Calculated properties

r2SCAN meta-GGA gives TiMnIrGe [F-43m] an energy separation between the two highest valence bands of 0.00 eV.
r2SCAN meta-GGA predicts that GaAsO4·H2O [C2/c] has an energy separation between the two highest valence bands of 0.19 eV.
r2SCAN+rVV10 predicts that Na2MgPo2 [Ibam] has an energy separation between the two highest valence bands of 0.04 eV.
r2SCAN+rVV10 gives CoTeBr [R3m] an energy separation between the two highest valence bands of 0.08 eV.